Simulation summary

With DFT-PBEsol, we obtain for GaNaAs in C2/m (-1% biaxial strain in the (001) plane) an E_strained − E_unstrained of 1.037 meV/atom and a mean in-plane stress σ∥ (positive = tensile) of -0.733 GPa.

With DFT-PBEsol, we obtain for Hg6MgSe5Te2 in R3m (-0.8% biaxial strain in the (0001) plane) an E_strained − E_unstrained of 0.967 meV/atom and a mean in-plane stress σ∥ (positive = tensile) of -0.644 GPa.

With DFT-r2SCAN, we obtain for Cd4BeMgSe2Te4 in C2 (-1% uniaxial strain along [010]) an E_strained − E_unstrained of 0.259 meV/atom and a uniaxial tensile stress (negative in compression) of -0.272 GPa.

Calculations on Sc4PSe3 in Pm-3m (-2% biaxial strain in the (111) plane) with DFT-HSE06 yield an E_strained − E_unstrained of 7.158 meV/atom and a mean in-plane stress σ∥ (positive = tensile) of -2.908 GPa.

Calculations on GeSi2 in I4_1/amd (+2% uniaxial strain along [100], other dimensions held) with DFT-PBEsol yield an E_strained − E_unstrained of 4.243 meV/atom and a uniaxial tensile stress (negative in compression) of 3.288 GPa.

With DFT-PBEsol, we obtain for rocksalt burnt lime (+1.5% uniaxial strain along [110]) an E_strained − E_unstrained of 1.759 meV/atom and a uniaxial tensile stress (negative in compression) of 2.806 GPa.

Calculations on BN (boron nitride) in P-6m2 (+1.5% uniaxial strain along [0001], other dimensions held) with GFN1-xTB (tight binding) yield an E_strained − E_unstrained of 0.067 meV/atom and a uniaxial tensile stress (negative in compression) of 0.145 GPa.

With PET-OMat-S (machine-learned potential), we obtain for CdGeN2 (cadmium germanium nitride) in I-42d (+1.6% biaxial strain in the (001) plane) an E_strained − E_unstrained of 3.504 meV/atom and a mean in-plane stress σ∥ (positive = tensile) of 2.570 GPa.

With rVV10, we obtain for V2S5 (vanadium(V) sulfide) in P2_1/m (+1% biaxial strain in the (001) plane, other dimensions held) an E_strained − E_unstrained of 1.437 meV/atom and a mean in-plane stress σ∥ (positive = tensile) of 1.090 GPa.

With DFT-r2SCAN, we obtain for Ga4AlP4Sb in Imm2 (-1% biaxial strain in the (001) plane) an E_strained − E_unstrained of 1.868 meV/atom and a mean in-plane stress σ∥ (positive = tensile) of -1.388 GPa.

With DFT-PBEsol, we obtain for Ag2PbO2 (silver plumbite) in C2/c (+2.4% biaxial strain in the (010) plane, other dimensions held) an E_strained − E_unstrained of 8.648 meV/atom and a mean in-plane stress σ∥ (positive = tensile) of 3.201 GPa.

With DFT-PBEsol, we obtain for MoN2 (molybdenum dinitride) in P-6m2 (+2.25% biaxial strain in the (0001) plane) an E_strained − E_unstrained of 18.40 meV/atom and a mean in-plane stress σ∥ (positive = tensile) of 13.68 GPa.

Calculations on AlGaScN3 in I4mm (+0.8% uniaxial strain along [001]) with PET-OMat-S (machine-learned potential) yield an E_strained − E_unstrained of 0.462 meV/atom and a uniaxial tensile stress (negative in compression) of 1.796 GPa.

With DFT-PBEsol, we obtain for BaSr5Si2O10 in Fmm2 (-2.4% biaxial strain in the (001) plane) an E_strained − E_unstrained of 8.918 meV/atom and a mean in-plane stress σ∥ (positive = tensile) of -4.234 GPa.

With r²SCAN+D4, we obtain for LuLiC2O6 in R-3 (+0.8% uniaxial strain along [0001]) an E_strained − E_unstrained of 0.182 meV/atom and a uniaxial tensile stress (negative in compression) of 0.703 GPa.

With vdW-DF3-opt1, we obtain for Cd2SiS4 in I-42m (+3% uniaxial strain along [100], other dimensions held) an E_strained − E_unstrained of 3.285 meV/atom and a uniaxial tensile stress (negative in compression) of 1.473 GPa.

Calculations on CsKAg2O4 in C2 (-3% biaxial strain in the (001) plane, other dimensions held) with SCAN+rVV10 yield an E_strained − E_unstrained of 8.516 meV/atom and a mean in-plane stress σ∥ (positive = tensile) of -2.040 GPa.

Calculations on Zn2Be3SeTe4 in R3m (-2.25% uniaxial strain along [11-20]) with DFT-r2SCAN yield an E_strained − E_unstrained of 3.584 meV/atom and a uniaxial tensile stress (negative in compression) of -2.179 GPa.

With vdW-DF2, we obtain for AuPS2 in Pm (+2% biaxial strain in the (100) plane) an E_strained − E_unstrained of 5.713 meV/atom and a mean in-plane stress σ∥ (positive = tensile) of 1.815 GPa.

Calculations on Sn3Ca2O8 in C2/m (-1% uniaxial strain along [010]) with DFT-PBEsol yield an E_strained − E_unstrained of 0.747 meV/atom and a uniaxial tensile stress (negative in compression) of -1.734 GPa.

With MS-B86bl, we obtain for AlGaN2 in I-42d (+1.6% biaxial strain in the (100) plane) an E_strained − E_unstrained of 5.042 meV/atom and a mean in-plane stress σ∥ (positive = tensile) of 3.710 GPa.

Calculations on LaSr2NaSe4 in P2/m (-0.5% biaxial strain in the (001) plane) with vdW-DF yield an E_strained − E_unstrained of 0.330 meV/atom and a mean in-plane stress σ∥ (positive = tensile) of -0.348 GPa.

With r²SCAN+D4, we obtain for delafossite copper aluminum dioxide in R-3m (-0.8% uniaxial strain along [11-20]) an E_strained − E_unstrained of 0.594 meV/atom and a uniaxial tensile stress (negative in compression) of -2.443 GPa.

Calculations on Sn2HfO6 in P-31m (+2.4% uniaxial strain along [0001], other dimensions held) with DFT-r2SCAN yield an E_strained − E_unstrained of 5.303 meV/atom and a uniaxial tensile stress (negative in compression) of 5.795 GPa.